1. monoclinic ScWN3 in Pm, monoclinic: DFT-PBEsol conduction-band effective mass 0.23 mₑ